Simulation summary

Compound  Symmetry  Case  Functional  Remark  Result
otherwise H-covered Ge(001)-2×1  -  reaction SiCl2(g) → SiCl2* (addition to dangling bonds; the Si atom bridges the two sites) at the two atoms of one dimer (bare Ge and bare Ge), 2.56 nm² cell  RPBE//r2SCAN+rVV10  not checked against measurements; one of the step's bonds has already formed  adsorption energy before reaction (negative if bound) -0.44 eV
otherwise Br-covered Si(001) with a (2×1) reconstruction  -  reaction SiH4(g) → SiH3* + H* (dissociative adsorption) at the two atoms of one dimer (bare Si and bare Si), 2.36 nm² cell  RPBE//r2SCAN+rVV10  r2SCAN+rVV10 missed its lab check on barriers  activation barrier (from the adsorbed state) 0.24 eV; transition-state energy (relative to the separated reactants) 0.30 eV; reverse barrier 1.89 eV; overall barrier (largest rise from any state to a later one) 0.30 eV
Al(CH₃)₂ on Al/Co-terminated CoAl(110)  -  -  RPBE//rev-vdW-DF2  the same calculation in rev-vdW-DF2 missed its lab check; some starts fell apart, so it may be short-lived  formation energy (against Al(s), CH4(g) and H2(g)) 0.56 eV
the reaction cyclo[CCHCHCHCHCH]* → CHCHCHCHCHC* on N/Ti-terminated TiN(100)  -  -  RPBE//rev-vdW-DF2  -  activation barrier from the adsorbed reactant 2.97 eV
gaseous Ga(AsH3)  -  name: (arsine)gallium  ωB97M-V without VV10//ωB97X-D3(BJ)  -  dipole moment 1.52 D
decomposition of surface-bound O₃ to surface-bound O₂ and O on Rh(111) already carrying 6.0 O adatoms per nm²  -  1.01 nm² cell  rev-vdW-DF2  -  O-O distance in the transition state (breaking bond) 1.53 Å; magnitude of the transition state's imaginary frequency (rigid slab) 331 cm-1; net Bader charge on the adsorbate in the transition state -0.69 e; zero-point correction to the forward barrier -0.02 eV
the reaction SiH3* → SiH2* + H* on Mo(321)  -  -  optB88-vdW//rev-vdW-DF2  not checked against measurements  reaction energy (each species adsorbed separately) -0.45 eV
α-PbO₂-structured TiO₂ with 2 Dy replacing Ti and 1 vacant O site for every 16 formula units  -  lowest arrangement found, stress-free, space group P1  HSE06 on r2SCAN+rVV10 geometries  not checked against measurements; the α-PbO2-type cell is partly reconstructed; the α-PbO2-type cell's phonons weren't tested; 4f levels left out  calculated band gap 4.2 eV
PH₃ on amorphous Si₃N₄ (4.3 NH₂ and 4.3 NH per nm²)  -  coverage 0.86 per nm², intact  RPBE-D3//r2SCAN+rVV10  not checked against measurements; one small patch, and a learned potential made the glass; the surface is metastable, as it has a lower form  adsorption energy (negative if bound) -0.35 eV
α-cristobalite SiO2(101) with 4.9 NH2 per nm²  -  surface N atom (bonded to 2 H and Si, and to Hf of the adsorbate; 0.1 Å below the adsorbate-free surface's top heavy atom; one of 2 alike) beside the adsorbed product of the step N-H* + HfCl4 → N-HfCl3* + HCl, coverage 0.61 per nm²  PBEsol ΔSCF on r2SCAN+rVV10 geometries  its lab check passed, but had no case like this; one of several forms of this termination; the surface is metastable, as it has a lower form; the product may have lower forms  core-level N 1s binding energy (from the vacuum level of the adsorbate-free surface, calibrated to one measured line) 403.19 eV
cyclo[CH₂CH₂CH₂CHCH](ads) on Ru(0001)  -  -  rev-vdW-DF2  -  shortest bond from adsorbate C to surface Ru 2.19 Å; shortest bond from adsorbate H to surface Ru 1.91 Å; C-H bond length within the adsorbate 1.16 Å; longest C-C bond length within the adsorbate 1.54 Å
gallium(III) nitride  -  N_{Ga}, net spin 1 μB at charge +3 and 0 μB at charge +2  DD-r2SCAN  such values missed their lab check  relaxation energy (charge +3, from the geometry of charge +2) 0.70 eV; Huang Rhys factor (charge +3, from the geometry of charge +2) 17; effective phonon energy (charge +3, along the +3/+2 configuration coordinate) 35 meV; relaxation energy (charge +2, from the geometry of charge +3) 0.73 eV; Huang Rhys factor (charge +2, from the geometry of charge +3) 17; effective phonon energy (charge +2, along the +3/+2 configuration coordinate) 37 meV
hydroxylated monoclinic ZrO2(-111), with 4.5 bridging OH per nm²  -  reaction O-H* + HfCl4 → O-HfCl3* + HCl at a full inhibitor layer of butanethiol (bound by BuSH + OH* → C4H9S* + H2O; 3.0 per nm²), 1.33 nm² cell, gas at 10 Pa  transition-state theory on optB88-vdW//r2SCAN+rVV10  not checked against measurements; from a constrained structure, not a true saddle; the products lie above the transition state; with estimated vibrations  Arrhenius activation energy of the reaction from the adsorbed state (250 °C) 1.14 eV; log10 of the rate constant of the reaction from the adsorbed state in s⁻¹ (250 °C) 2.1; log10 of the reaction probability per collision (250 °C) 0.0
clean W(110)  -  reaction [C2H3O2]* + HfCl4 → Cl* + [C2H3O2]HfCl3* at a full inhibitor layer of acetic acid (bound by AcOH → C2H3O2* + ½ H2; 7.4 per nm²), 1.48 nm² cell, gas at 10 Pa  transition-state theory on r2SCAN+rVV10  not checked against measurements; an unconfirmed saddle; with estimated vibrations  log10 of the prefactor of the reaction from the adsorbed state in s⁻¹ (250 °C) 13.1; log10 of the rate constant of the reaction from the adsorbed state in s⁻¹ (250 °C) -14.8
the reaction C2H2* → CHC* + H* on Al-terminated θ-CuAl2(001)  -  -  harmonic transition-state theory on r2SCAN+rVV10//rev-vdW-DF2  the same calculation in rev-vdW-DF2 missed its lab check on barriers; the surface itself rearranges  log10 of the backward rate constant in s⁻¹ (300 °C, per site at unit coverages) 8.4
AlCl3 adsorbed on bare CoSi2(111), ending in a Si-Co-Si trilayer  -  coverage 0.91 per nm², intact  rev-vdW-DF2  not checked against measurements; counts from the monomer, though the vapour can be largely dimers  adsorption energy (negative if bound) -1.54 eV
amorphous In2O3  -  In atom (bonded to 6 O at 2.12 to 2.40 Å), defect-free, quenched sample 1  HSE06 on r2SCAN geometries  such values missed their lab check, which had only other elements; a learned potential made the glass  quadrupole coupling C_Q of ¹¹⁵In -191 MHz
c-boron nitride  -  Be_{B}, charge -1, no free-carrier scattering, 1e20 defects/cm³  HSE06 (partly with r2SCAN force constants) + T-matrix and Boltzmann transport  the same calculation in r2SCAN missed its lab check on dopants that give free carriers  mean phonon-defect scattering rate from the mass change alone (3 THz) 0.00043 ns⁻¹; mean phonon-defect scattering rate from the mass change alone (4 THz) 0.0014 ns⁻¹; mean phonon-defect scattering rate from the mass change alone (6 THz) 0.0074 ns⁻¹; mean phonon-defect scattering rate from the mass change alone (8 THz) 0.025 ns⁻¹; mean phonon-defect scattering rate from the mass change alone (12 THz) 0.16 ns⁻¹; mean phonon-defect scattering rate from the mass change alone (16 THz) 0.76 ns⁻¹
H_Ru defect 1.3 Å beneath the Al-terminated (100) surface of RuAl  -  H sits at the side of the vacancy, whose formation is included  r2SCAN+rVV10 on rescaled rev-vdW-DF2 geometries  the same calculation in rev-vdW-DF2 missed its lab check on pure metals  substitution energy (H taken from gaseous ½ H2, Ru returned to solid Ru) 1.61 eV; segregation energy (from the like site 4.3 Å deep, negative if this site is favored) 0.07 eV
bare amorphous HfO2  -  reaction Hf(OCH3)4* + 4 H* (on O) → Hf vacancy holding 4 H + Hf(OCH3)4(g) at a top Hf atom (originally bonded to 5 O), 1.19 nm² cell  r2SCAN+rVV10  not checked against measurements; a state may be metastable; one patch of a glass that a learned potential made  desorption energy of the etch product 3.66 eV
Rh(CO)₂ + CO dissociation channel of the isolated Rh(CO)₃ molecule  -  -  B2GP-PLYP-D3(BJ)//ωB97X-D3(BJ)  not checked against measurements  bond dissociation energy at 0 K 1.46 eV
ZnTe  F-43m  B on Te's site  HSE06  a further charge may be stable  highest stable charge 0.00 e; lowest stable charge -3 e
isolated Li⁰–Mn⁰ atom pair  -  lowest electronic state found, head-on collision, by centre-of-mass energy  scalar-relativistic LDA  not checked against measurements  distance of closest approach (at 1 eV) 1.643 Å; distance of closest approach (at 3 eV) 1.402 Å; distance of closest approach (at 10 eV) 1.063 Å; distance of closest approach (at 30 eV) 0.841 Å; distance of closest approach (at 100 eV) 0.610 Å; distance of closest approach (at 300 eV) 0.4158 Å
Si₀.₅Ge₀.₅(100)(2×1) with one H per dimer atom, after H-to-Br exchange of 0.8 H/nm²  -  1.23 nm² cell  RPBE//r2SCAN+rVV10  one random arrangement of the alloy; r2SCAN+rVV10 missed its lab check on level shifts  shift of the vacuum level from the unmodified surface (against the potential deep in the slab) 0.17 eV
amorphous mixed oxide of indium, gallium and zinc in the atomic proportions 1:1:4  -  In atom (with a share of the trapped electrons; neighbours O at 2.21, 2.26, 2.31 and 2.65 Å; nearest metal Zn at 2.97 Å; 2.1 Å from the defect) at an O vacancy holding one H (charge -1; as H on metal; the missing O was bonded to 1 In, 1 Ga and 1 Zn; nearest metals Ga at 2.0 Å, In at 2.1 Å, Zn at 2.4 Å, In at 3.2 Å and Zn at 3.5 Å)  r2SCAN  a learned potential made the glass; it may ionize in a larger cell; metals trap two of the electrons, and in HSE06 such forms are almost never as stable as charge +1  gain of s electrons in the atom's sphere (relative to the same atom without the defect) 0.29
gaseous Zn(OH)(hfac)⁻  -  doublet, anion of: (hexafluoroacetylacetonato)(hydroxo)zinc  ωB97X-D3(BJ)  -  Hirshfeld charge on the Zn atom 0.56 e; Hirshfeld charge on the hydroxo ligand -0.40 e; Hirshfeld charge on the hexafluoroacetylacetonato ligand -1.16 e; Hirshfeld spin population on the Zn atom 0.01; Hirshfeld spin population on the hydroxo ligand 0.00; Hirshfeld spin population on the hexafluoroacetylacetonato ligand 0.99
aqueous cleavage of the Si-F bond of SiF3-F by HO2⁻ (keeping its O-O bond)  -  3 further explicit waters, etchant at 1 mol/L, associative path  DLPNO-CCSD(T)/CBS//B3LYP-D4 plus ωB97M-V/SMD solvation  this method missed its lab check  Gibbs energy barrier at 25 °C (largest rise from the reactants or any minimum reached first, even off the path) 76.5 kJ/mol; log10 of the Eyring rate per bond in s⁻¹ (25 °C, 1 mol/L of etchant) -0.6
NaCl-type AlN with beryllium substituting for 12.5% of the cations and charge-balancing vacancies at 4.17% of the nitrogen positions  -  stress-free, one quasi-random Al42Be6N46 cell  HSE06 on r2SCAN+rVV10 geometries  the same calculation in r2SCAN+rVV10 missed its lab check  energy relative to the wurtzite phase 320.7 meV per formula unit
atomic N adlayer on Al/Ir-terminated IrAl(110)  -  1.02 nm² cell  rev-vdW-DF2  the surface itself rearranges; lies above a mixture of thinner and denser layers in rev-vdW-DF2  work function (7.8 per nm²) 4.91 eV; mean Bader charge per adsorbate (7.8 per nm²) -1.67 e; work function (9.8 per nm²) 4.64 eV; mean Bader charge per adsorbate (9.8 per nm²) -1.68 e
HCl on non-hydrogen-terminated diamond(100)(2×1) with symmetric dimer rows  -  coverage 0.99 per nm², reacted: split into Cl (on C) and H (on C), 1 Cl-H bond opened  RPBE-D3//r2SCAN+rVV10  the same calculation in r2SCAN+rVV10 missed its lab check; other products may be lower  reactive adsorption energy from the gas (negative if exothermic) -2.43 eV
cation-deficient wurtzite Al₀.₇₅Sc₀.₂₅N with 2.08% of cation sites vacant to compensate Si on 6.25% of cation sites  -  stress-free, one quasi-random Al32Sc12Si3N48 cell  r2SCAN+rVV10  -  longitudinal sound speed along c at open circuit 9.26 km/s
gaseous Ca(dmamp)2  -  dmamp: 1-dimethylamino-2-methyl-2-propoxo  PBE0-D3(BJ)  -  dipole moment 3.68 D; HOMO energy -5.85 eV; calculated HOMO-LUMO gap 5.35 eV; zero-point energy 1043.6 kJ/mol; standard entropy at 298 K 648 J/(mol K); harmonic wavenumber of the strongest infrared band 2989 cm-1